r2SCAN meta-GGA predicts that the rutile molybdenum(IV) oxide (001) surface (5.4 Å thin film) has an average nearest-neighbor distance ⟨d$_{NN}$⟩ of 1.896 Å, a film thickness t from the outermost nuclear positions of 4.077 Å and a closest atom–atom distance of 1.877 Å.

GGA-PBEsol gives the ordered Ge$_{2.5}$Si$_{0.5}$C (11-20) surface (P3m1) (9.0 Å thin film) an electron affinity (EA) of 4.44 eV.